Computed values

crystal, space group, system, expt., method, remark, result
MoSi₂ (molybdenum disilicide), "I4/mmm, tetragonal", "slip along [100] on the (013) plane, glide plane in the 2.00 Å interlayer gap", -, r2SCAN, -, slip vector length 3.202 Å
wurtzite-type AlN with magnesium substituted on 16.7% and titanium on 16.7% of the cation sites, -, "(0001) film, equibiaxial strain -2%, one SQS realization, cell contents Al₃₂Mg₈Ti₈N₄₈", -, LDA, not checked against measurements, lattice constant a 3.105 Å; lattice constant c 5.053 Å
Si3Ge (P-4m2) with Sn on 3.12% of the Ge sites (3.8×10²⁰ cm⁻³), -, "ordered alloy, periodic array of neutral dopants, at the undoped r2SCAN lattice, no spin-orbit coupling", -, LAK on r2SCAN geometries, not checked against measurements, number of free carriers per dopant in the host's bands 0.00
Ni₂Si (dinickel silicide), "Pnma, orthorhombic", "(102) slab, outer planes as cut: Si/Si/Si/Si at depths of 0.0/0.1/0.2/0.3 Å, axes: 5.0 × 3.7 × 7.0 Å", Ni2Si (Pnma): work function 4.79 eV (polycrystal), optB88-vdW//rev-vdW-DF2, not checked against measurements, work function 4.91 eV